At the DFT-PBEsol level, the V-Cr-Mn compound VCr2Mn (F-43m) shows a ΔH_f of -0.12 eV/atom. At the DFT (LDA) level, a sheet of Sn2Te3 (R-3m) (1 layer) shows a ΔH_f of -0.14 eV/atom. At the rSCAN level, the V-Ti-Nb-Ga compound V4TiNbGa4 (P4/m) (remark: doubtful: it includes the strain energy of another functional's geometry) shows a ΔH_f of -0.26 eV/atom. According to r²SCAN+rVV10, the Pt-Ni-Ag compound Pt4NiAg (P4/mmm) (remark: doubtful: it includes the strain energy of another functional's geometry) has a ΔH_f of -0.06 eV/atom. According to DFT-PBEsol, the Co-Mn-Al-Ga compound Co8MnAl3Ga4 (Pm-3m) has a ΔH_f of -0.41 eV/atom. According to SOGGA, the Hf-Mo-Pd compound Hf4MoPd3 (P4/mmm) (remark: doubtful: it includes the strain energy of another functional's geometry) has a ΔH_f of -0.51 eV/atom. According to DFT (LDA), Ti4CoGe3 (titanium cobalt germanide) (I4/mcm) (remark: doubtful: it includes the strain energy of another functional's geometry) has a ΔH_f of -0.63 eV/atom. According to DFT-PBEsol, the Li-Nb-Fe-Sn compound LiNbFeSn (F-43m) has a ΔH_f of -0.28 eV/atom. According to DFT-r2SCAN, Sr4In3AuN4 (I4mm) has a ΔH_f of -0.56 eV/atom. At the DFT-r2SCAN level, Ag2HgSe4Si (Pmn21) (remark: doubtful: it includes the strain energy of another functional's geometry) shows a ΔH_f of -0.31 eV/atom. At the DFT-PBEsol level, TiCoP (titanium cobalt phosphide) (Pnma) shows a ΔH_f of -1.27 eV/atom. According to optPBE-vdW, the Fe-Rh-Co-Ga compound FeRhCoGa (F-43m) (remark: doubtful: it includes the strain energy of another functional's geometry) has a ΔH_f of -0.27 eV/atom. At the DFT-r2SCAN level, Cd5HgTe6 (C2) shows a ΔH_f of -0.50 eV/atom. According to LAK, the Y-V-Ir compound Y2VIr3 (R-3m) (remark: doubtful: it includes the strain energy of another functional's geometry) has a ΔH_f of -0.94 eV/atom. At the vdW-DF-cx level, Zr4ZnCdO (zirconium zinc cadmium oxide) (P-1) (remark: doubtful: it includes the strain energy of another functional's geometry) shows a ΔH_f of -0.94 eV/atom. According to SCAN, NbAs2 (C2/m) (remark: doubtful: it includes the strain energy of another functional's geometry) has a ΔH_f of -0.60 eV/atom.